First-principles data

HSE06 at r2SCAN's lattice gives Si on Y's site next to Zr on Y's site in cubic Y2O3 (Ia-3) (charge -1, C1 symmetry, local vibrational mode: the highest of 2 found about its light atoms, mainly a stretch of O-Si) (remark: its lab check passed, but had no case like this) a harmonic vibrational frequency of 763 cm^-1.
transition-state theory on rev-vdW-DF2//r2SCAN+rVV10 gives the etch step *Ga + *NH + HCl(g) + H2O(g) → *Ga-Cl + *NH-H + H2O(g) (HCl splitting its H-Cl bond over Ga and NH, with H2O as the proton's relay) on F/H-terminated GaN(10-10) (one F per surface Ga, one H per surface N) (0.99 nm² cell) (remark: not checked against measurements; a barrierless path may exist; the products lie above the transition state) a decadic logarithm of the barrier-crossing rate constant in s⁻¹ from the adsorbed state at 25 °C of -19.0, a decadic logarithm of the barrier-crossing rate constant in s⁻¹ from the adsorbed state at 250 °C of -6.6 and a decadic logarithm of the barrier-crossing rate constant in s⁻¹ from the adsorbed state at 600 °C of 0.0.